Simulation summary

The reaction O-[C4H12NSi]* + Hf(NO3)4 → O-Hf(NO3)3* + [C4H12NSi]NO3 at a full inhibitor layer of bis(dimethylamino)dimethylsilane (bound by SiMe2(NMe2)2 + H* → SiC4H12N* + C2H7N; 1.7 per nm²) on a-HfO2 (6.7 OH/nm²) (in-plane cell area 1.19 nm²) was studied in r2SCAN+rVV10 (remark: an unconfirmed saddle; one patch of a glass that a learned potential made), where its shorter of the two Si-O distances involved in the reaction at the transition state equals 2.06 Å, its d_long(Si-O) of the reacting pairs at the TS equals 2.37 Å, its TS Hf–O distance (reacting, shortest of 3) equals 2.02 Å and its longest reacting Hf–O distance at the TS (of 3) equals 2.40 Å.

The reaction [C2H3O2]* + WF6 → F* + [C2H3O2]WF5* at a full inhibitor layer of acetic acid (bound by AcOH → C2H3O2* + ½ H2; 7.4 per nm²) on bare (110) face of tungsten (at a gas pressure of 10 Pa, in a 1.48 nm² simulation cell) was studied in transition-state theory on rev-vdW-DF2//r2SCAN+rVV10 (remark: not checked against measurements; a higher saddle may lie on the way; its electronic state is in doubt; the adsorbed precursor is ionized, so this holds only at about one per cell; the product can fall back, so it assumes a further step that takes 1 s; with estimated vibrations), where its log10 of the net rate per site in s⁻¹ at 250 °C, ignoring competing reactions equals -26.6, its log10 of the net rate per site in s⁻¹ at 400 °C, ignoring competing reactions equals -20.8 and its log10 of the net rate per site in s⁻¹ at 550 °C, ignoring competing reactions equals -17.2.

The reaction O-H* + Ru(C6H6)(chd) → O-Ru(chd)(C6H6·H)* (Ru(C6H6)(chd) = (benzene)(1,3-cyclohexadiene)ruthenium) on TiN(111) + 1 ML O (next-layer N sites) + 1/3 ML H (on O) (in-plane cell area 0.93 nm²) was studied in rev-vdW-DF2//r2SCAN+rVV10 (remark: r2SCAN+rVV10 missed its lab check on barriers), where its surface reaction barrier starting from the adsorbed state equals 2.01 eV and its ETS − E(separated reactants) equals 1.19 eV.

The reaction [C5H9O2]* + HfCl4 → Cl* + [C5H9O2]HfCl3* at a full inhibitor layer of pivalic acid (bound by tBuCOOH → C5H9O2* + ½ H2; 3.8 per nm²) on bare (0001) face of ruthenium (at a gas pressure of 10 Pa, in a 1.57 nm² simulation cell) was studied in transition-state theory on rev-vdW-DF2//r2SCAN+rVV10 (remark: not checked against measurements; from a constrained structure, not a true saddle; the top may be a constrained point on the way into the layer; with estimated vibrations), where its log10(k/s⁻¹) from the adsorbed state at 250 °C equals 1.4.